Simulation summary

| Compound | Space group | Case | Theory | Remark | Result |
|---|---|---|---|---|---|
| wurtzite-structure AlN containing 33.3 at.% zinc and 16.7 at.% tantalum relative to total cations | - | stress-free, single Al24Zn16Ta8N48 special quasirandom structure, collective polarization reversal through the hexagonal-BN-like intermediate | DFT (LDA) | not checked against measurements | polarization switching barrier 102.5 meV per formula unit; energy of the polarization-reversed state with respect to the starting state, for a fixed dopant arrangement -12.7 meV per formula unit; Ps along c (ΔP/2) 118.2 μC/cm2 |
| S substituting for Cu at the metastable form of the coincidence interface of Al-terminated θ-CuAl2(001) with N-terminated WC-type TaN(0001) | - | substitutional on Cu (2.2 Å from the interface plane, one solute per 1.08 nm²), 3:15 commensurate cells, misorientation 15°, TaN strains 0.1% and -3.7% | DFT-r2SCAN | not checked against measurements; an idealized interface, with no sites tried inside the TaN; the clean interface may be only metastable; a lower structure may exist | solute segregation energy, referenced to a substitutional site in bulk CuAl2 (negative values favour segregation) -1.70 eV |
| Al3Zr | I4/mmm | Ni on Al's site, the 4d Al site, D023 structure | DFT-PBEsol | not checked against measurements | defect formation energy relative to the lowest-energy Ni site at the Al-rich limit where a native defect becomes spontaneous 1.10 eV; defect formation energy relative to the lowest-energy Ni site at the Zr-rich limit where a native defect becomes spontaneous 0.33 eV; formation energy relative to the most stable Ni site, at the midpoint of the chemical potential range 0.33 eV |
| amorphous In-Ga-Zn oxide (In:Ga:Zn = 2:3:1) | - | In atom (neighbours O at 2.08, 2.13, 2.14, 2.25, 2.27 and 2.33 Å; nearest metal Ga at 3.18 Å; 4.26 Å from the defect) at an O vacancy holding one H (charge 0; as H on metal; the missing O was bonded to 1 In and 2 Ga; nearest metals In at 1.8 Å, Ga at 1.9 Å, Ga at 2.4 Å, Zn at 2.8 Å and In at 3.0 Å) | LAK on r²SCAN geometries | a learned potential made the glass; this form is never the stable one in HSE06 | s-channel spin population in the atom's projector augmented-wave sphere 0.002 electrons; p-orbital spin population in the atom's PAW sphere 0.002 electrons; d spin density integrated over the atom's PAW sphere 0.001 electrons |
| Ti(CH3)_ad → Ti(CH2)_ad + H_ad on TiSi2(021) (C49 phase, Si termination, axes b > c > a) | - | - | RPBE//rev-vdW-DF2 | this method puts whole depositions too far uphill | reaction energy relative to isolated adsorbed species, without coadsorbate interactions 0.41 eV |
| an isolated pair of neutral Ar and Re atoms | - | lowest electronic state found, relative to the separate atoms | scalar-relativistic CCSD(T) | not checked against measurements | interatomic potential at 0.5 Å 1824.7 eV; interatomic potential at 0.6 Å 1010.2 eV; interatomic potential at 0.7 Å 598.0 eV; interatomic potential at 0.8 Å 363.6 eV; interatomic potential at 0.9 Å 225.0 eV |
| gas-phase reaction Al(N(CH3)2)F2 → Al(CH3N)F2 + CH3 | - | - | a collision-limit estimate on PBE0-D3(BJ) with Lindemann falloff | not checked against measurements | common logarithm of an upper bound to k in s⁻¹ at 300 °C, N2 bath gas at 100 Pa -13.3 |
| antipolar orthorhombic (Pbca) HfO2 with Ce on 6.25% of the cation sites | - | clamped to the polar phase's (111) plane at -3% biaxial strain, in its own lowest orientation, one quasi-random Hf30Ce2O64 cell | DFT-PBEsol | not checked against measurements | energy referenced to the polar Pca21 film -13.6 meV per formula unit |
| a shorted capacitor of wurtzite Al0.67Sc0.33N (0001) between Si-ended CoSi2(111) electrodes | - | 8 cation planes thick, ordered alloy with zigzag chains of the rarer cation, fluorite-type CoSi2 strained to fit the film, abrupt single-domain model | PBEsol on r²SCAN+rVV10 geometries | the same calculation in r2SCAN+rVV10 missed its lab check; an electrode reconstructed; includes any change in the interface's bonding | electron barrier change ΔΦn upon polarization switching (away from the electrode minus toward it) -0.14 eV |
| otherwise hydrogen-covered silicon (001)-(2×1) surface | - | reaction SiH3* → SiH* + H2(g) (elimination from an adsorbed fragment; the group's H leaves with one of its own H atoms) at the two atoms of one dimer (Si-SiH3 and Si-H), 2.36 nm² surface cell | ωB97M-V//r²SCAN+rVV10 | not checked against measurements | activation energy barrier (Ea) 2.06 eV; barrier for the back reaction of the adsorbed products 0.01 eV; overall reaction barrier, maximum energy rise from any state to a subsequent state, including product desorption 2.22 eV |
| corundum (Al2O3) | - | P_Al center, net spin moment: 1 μB for charge -1, 0 μB for charge -2 | DFT-r2SCAN | this method missed its lab check | charge-state transition level (2−/−) referenced to the VBM 5.45 eV; charge-state transition level (2−/−) under the CBM 1.70 eV |
| amorphous HfO2 on an amorphous Al2O3 substrate | - | O atom (bonded to 3 Al at 1.78 to 2.01 Å and 1 Hf at 2.66 Å; 2.4 Å from the defect's centre; 1.5 Å into the amorphous Al2O3 from the interface) at an O vacancy (charge 0; 0.3 Å into the amorphous Al2O3 from the interface) in a stack | PBEsol ΔSCF on HSE06 geometries | atoms' shifts narrowly missed their lab check; one small model of the interface | XPS binding-energy shift of O 1s from the same atom's defect-free value 0.09 eV; initial-state contribution to the O 1s core-level shift relative to the same atom without the defect 0.44 eV; final-state contribution to the O 1s core-level shift relative to the same atom without the defect -0.35 eV |
| CaZrO3 with the perovskite structure | - | (111) film biaxially strained by 0%, P21/c structure, pseudo-cubic cell with a ≤ b ≤ c, single domain, clamped at constant strain, 0 K | DFT-PBEsol | not checked against measurements | lowest eigenvalue of ε(0) 33.0; intermediate principal static dielectric constant 36.7; static relative permittivity εr (maximum principal value) 64.4 |
| clean TiN(100) surface | - | reaction [C4H7O]* + Mo(NtBu)2(NMe2)2 → NMe2* + [C4H7O]Mo(NtBu)2(NMe2)* (Mo(NtBu)2(NMe2)2 = bis(tert-butylimido)bis(dimethylamido)molybdenum) at a full inhibitor layer of butanal (bound by butanal → C4H7O* + ½ H2; 5.6 per nm²), less one molecule per cell,, 10 Pa gas pressure, 1.78 nm² cell | transition-state theory on r²SCAN+rVV10 | not checked against measurements; a product has no bond to the surface, and might desorb; an unconfirmed saddle; other bonds change too; with estimated vibrations | log10 of the back-reaction rate constant in s⁻¹ at 250 °C -2.2 |
| α-quartz SiO2 | P3221 | interstitial F, charge -1 | DFT-r2SCAN | - | Bader effective charge of an individual Si atom at a distance of 3.6 Å from the defect center 3.23 e; Bader effective charge of an individual Si atom at a distance of 4.7 Å from the defect center 3.22 e |
| MgO | Fm-3m | vacancy of Mg next to a vacancy of O, charge +1, spin 1/2, about C4v symmetry, nucleus: Mg with 6 O at 2.06 to 2.15 Å, 2.15 Å from the atom with the most spin, mean of 4 alike | PBEsol on HSE06 geometries | the isotropic part lacks core polarization | isotropic HFCC of magnesium-25 1.88 MHz; dipolar hyperfine constant b(²⁵Mg) with A∥ = a + 2b -0.12 MHz |